A (0001) film of CdSnO3 (about 15 Å thick (on the ordered crystal's own axes)) was studied in LDA, where its a-axis length equals 5.438 Å, its mean nearest-neighbour distance equals 2.070 Å and its vertical distance between the top and bottom atoms equals 12.85 Å. Within PBE+D3(BJ), Cl substituting for S (site 5 of 5) in Mo4S5Se3 (Pm) (20% Cl) is found to have an a-axis length of 5.516 Å, a cell parameter along the b axis of 3.193 Å, a lattice parameter c of 12.47 Å, a mean dopant-site bond length (CN = 3) of 2.528 Å and a volume change per atom of 0.687 %. Within PBE, TaMo₃N₄ (No. 164) is found to have an a-axis length of 2.875 Å and a lattice parameter c of 11.52 Å. Within PBEsol, a Pb_Al center (site 1 of 3) in InGa₂Al₃N₆ (No. 156) (1 in 9) is found to have an a-axis length of 3.240 Å, a lattice parameter c of 15.82 Å, a mean dopant-site bond length (CN = 4) of 2.291 Å and a volume change per atom of 3.700 %. ordered KI₀.₇₅Cl₀.₂₅ (No. 221) was studied in PBE, where its a-axis length equals 7.010 Å. A Ta_Ti center (site 1 of 2) in ordered TiSi₀.₇₅Ge₀.₂₅ (No. 10) (12.5% Ta) was studied in PBEsol, where its a-axis length equals 4.331 Å, its cell parameter along the b axis equals 3.594 Å, its lattice parameter c equals 7.549 Å, its mean dopant-site bond length (CN = 12) equals 2.791 Å and its volume change per atom equals 0.775 %. ordered GaTe₀.₂₅Se₀.₂₅S₀.₅ (No. 6) was studied in PBEsol, where its a-axis length equals 5.797 Å, its cell parameter along the b axis equals 3.814 Å, its D_calc equals 4.468 g/cm^3 and its average distance d_avg from Ga to the 4 nearest atoms equals 2.443 Å. S substituting for As in CaMgAsBr (Pmm2) (1 in 8) was studied in PBE, where its a-axis length equals 4.593 Å, its cell parameter along the b axis equals 4.734 Å, its lattice parameter c equals 6.120 Å, its mean dopant-site bond length (CN = 4) equals 2.626 Å and its volume change per atom equals -0.718 %. A film, in (10-10) orientation, of Ti₂Ga (about 8 Å thick) was studied in PBEsol, where its a-axis length equals 4.475 Å, its cell parameter along the b axis equals 5.387 Å, its mean nearest-neighbour distance equals 2.571 Å and its vertical distance between the top and bottom atoms equals 6.458 Å. Ga substituting for Si (next to 3 Co, 1 Ni and 6 Si) in TiCoNiSi6 (P3m1) (16.7% Ga) was studied in PBE, where its a-axis length equals 3.701 Å, its lattice parameter c equals 11.11 Å, its mean dopant-site bond length (CN = 10) equals 2.611 Å and its volume change per atom equals 2.793 %. An ultrathin sheet of ScCl₃ was studied in PBE, where its a-axis length equals 6.488 Å and its vertical distance between the top and bottom atoms equals 2.858 Å. Bi substituting for Te (site 1 of 4) in hexagonal GeSb4Te7 (P-3m1) (1 in 28) was studied in rVV10, where its a-axis length equals 4.368 Å, its lattice parameter c equals 23.99 Å, its mean dopant-site bond length (CN = 3) equals 3.083 Å and its volume change per atom equals -0.301 %. ordered Ba₀.₅Sr₀.₅Zr₀.₅Ti₀.₅O₃ (No. 82) was studied in PBEsol, where its a-axis length equals 5.700 Å, its lattice parameter c equals 8.117 Å, its D_calc equals 5.794 g/cm^3, its mean nearest-neighbour distance equals 2.130 Å and its closest atom–atom distance equals 1.968 Å. N substituting for O in anatase TiO2 (I41/amd) (under +2.4% of biaxial strain in the (001) plane, 12.5% N) was studied in PBE, where its a-axis length equals 3.894 Å, its lattice parameter c equals 9.459 Å, its mean dopant-site bond length (CN = 3) equals 2.021 Å and its volume change per atom equals 0.733 %. Within PBEsol, PtPd₂Ni₃Si₃ (No. 38) is found to have an a-axis length of 3.482 Å, a cell parameter along the b axis of 10.49 Å, a lattice parameter c of 6.092 Å, a D_calc of 9.978 g/cm^3, a mean nearest-neighbour distance of 2.345 Å and a closest atom–atom distance of 2.297 Å. Within PBE, Ba₂YTi₃O₈ (No. 123) is found to have an a-axis length of 3.992 Å and a lattice parameter c of 11.55 Å. Within PBEsol, MgZn5O6 (Cm) is found to have an a-axis length of 11.80 Å, a cell parameter along the b axis of 3.244 Å and a lattice parameter c of 7.639 Å. Within r²SCAN, a Li_Zn center in ZnSiN₂ (No. 166) (1 in 7) is found to have an a-axis length of 2.817 Å, a lattice parameter c of 14.79 Å, a mean dopant-site bond length (CN = 6) of 2.204 Å and a volume change per atom of -1.073 %. ZrTaC2 (R-3m) was studied in PBEsol, where its a-axis length equals 3.211 Å, its lattice parameter c equals 15.81 Å, its D_calc equals 10.45 g/cm^3, its mean nearest-neighbour distance equals 2.254 Å and its closest atom–atom distance equals 2.233 Å. A Sc_Al center (site 3 of 4) in GaAl₂N₃ (No. 156) (1 in 16) was studied in PBEsol, where its a-axis length equals 3.152 Å, its lattice parameter c equals 15.22 Å, its mean dopant-site bond length (CN = 4) equals 2.034 Å and its volume change per atom equals 1.380 %. Within PBE, an Au_Cd center in wurtzite CdS (under -0.8% of biaxial strain in the (0001) plane, 1 in 18) is found to have an a-axis length of 4.167 Å, a lattice parameter c of 6.870 Å and a volume change per atom of -0.199 %. A Pb_Al center (4-fold site) in Al₂NP (No. 160) (1 in 14) was studied in PBE, where its a-axis length equals 3.503 Å, its lattice parameter c equals 17.76 Å, its average distance from the dopant site to its nearest neighbor equals 2.322 Å and its volume change per atom equals 2.901 %. Within PBEsol, Ga substituting for Si (site 1 of 4) in SiO2 (P1) (1 in 8) is found to have an a-axis length of 4.937 Å, a cell parameter along the b axis of 7.163 Å, a lattice parameter c of 7.136 Å, a mean dopant-site bond length (CN = 4) of 1.826 Å and a volume change per atom of 1.976 %. Within PBE, an Al_Ga center in ordered In₀.₅Ga₀.₅P₀.₅As₀.₅ (No. 25) (under -1% of biaxial strain in the (100) plane ({100} on the underlying tetragonal axes), 1 in 8) is found to have an a-axis length of 4.097 Å, a cell parameter along the b axis of 4.134 Å, a lattice parameter c of 5.821 Å, a mean dopant-site bond length (CN = 4) of 2.445 Å and a volume change per atom of -0.017 %. An ultrathin sheet of ordered BiSbSe₁.₅Te₁.₅ was studied in PBE, where its a-axis length equals 4.255 Å, its cell parameter along the b axis equals 7.378 Å, its mean nearest-neighbour distance equals 2.923 Å, its vertical distance between the top and bottom atoms equals 7.301 Å and its average distance d_avg from Se to the 3 nearest atoms equals 2.936 Å. An In_Sn center in MgAgAs-type HfNiSn (1 in 8) was studied in r²SCAN, where its a-axis length equals 6.076 Å, its mean dopant-site bond length (CN = 4) equals 2.653 Å and its volume change per atom equals 0.333 %. Within PBEsol, InAl₃N₃P (No. 8) is found to have an a-axis length of 12.58 Å, a cell parameter along the b axis of 3.321 Å and a lattice parameter c of 6.417 Å. NbW (No. 65) was studied in PBEsol, where its a-axis length equals 3.203 Å, its cell parameter along the b axis equals 4.514 Å, its lattice parameter c equals 4.537 Å, its D_calc equals 14.01 g/cm^3, its mean nearest-neighbour distance equals 2.768 Å and its closest atom–atom distance equals 2.768 Å. Within PBEsol, a Se_As center (6-fold site) in a sheet of As₂Te₃ (1 in 12) is found to have an a-axis length of 4.046 Å, a cell parameter along the b axis of 9.993 Å, a vertical distance between the top and bottom atoms of 5.908 Å, a mean dopant-site bond length (CN = 6) of 2.859 Å and a change in the in-plane area per atom of 1.558 %. Within r2SCAN+D3(BJ), a Sb_S center in NbWS₂Se₂ (No. 187) (12.5% Sb) is found to have an a-axis length of 3.304 Å, a lattice parameter c of 12.92 Å, a mean dopant-site bond length (CN = 3) of 2.886 Å and a volume change per atom of 2.391 %. Si₄Ge₂CSn (No. 156) was studied in PBE, where its a-axis length equals 3.832 Å, its lattice parameter c equals 12.82 Å, its D_calc equals 3.955 g/cm^3, its mean nearest-neighbour distance equals 2.324 Å, its average distance d_avg from Ge to the 4 nearest atoms equals 2.405 Å and its average distance d_avg from C to the 4 nearest atoms equals 2.254 Å. TiMoSi₄ (No. 22) was studied in PBE, where its a-axis length equals 4.690 Å, its cell parameter along the b axis equals 8.284 Å, its lattice parameter c equals 8.558 Å, its D_calc equals 5.117 g/cm^3, its mean nearest-neighbour distance equals 2.516 Å and its closest atom–atom distance equals 2.494 Å.